Calculated properties

| compound | space group | method | remark | highest Γ-point phonon frequency [cm⁻¹] |
|---|---|---|---|---|
| Cs2CuAuCl6 | I4/mmm | WC | without LO-TO splitting | 346 |
| Co2Y2Mg3 | Cmmm, No. 65 | DFT (PBEsol) | without LO-TO splitting | 250 |
| C10H8Br2Cl2N2Pd | P-1 | PET-MAD-S 1.6+D3(BJ) (machine-learned potential) | without LO-TO splitting | 3206 |
| CoIr4Ta3 | P4/mmm, No. 123 | MACE-MPA-0 (machine-learned potential) | without LO-TO splitting | 223 |